Simulation summary

Task: estimate the r²SCAN+rVV10 result for NiBa2P2 (I4/mmm).
Answer: magnetization M 0.40 Bohr magnetons per atom